formula	space group	method	result
NpBa2O3N	Immm	r²SCAN	electron effective mass for density of states calculations 7.5 m_0; Nc at 300 K 5.1e+20 per cm³; ΔE to next CB (same spin) 0.01 eV; hole effective mass mp* 3.6 m_0; effective hole mass for density of states calculations 5.0 m_0; valence band effective density of states Nv at 300 K 2.8e+20 per cm³
C5H4NBr3	C2/m	r2SCAN+rVV10	electron effective mass for density of states calculations 13 m_0; Nc at 300 K 1.2e+21 per cm³; splitting between the lowest and second-lowest conduction bands 0.00 eV; hole effective mass mp* 1.7 m_0; effective hole mass for density of states calculations 2.0 m_0; valence band effective density of states Nv at 300 K 7.2e+19 per cm³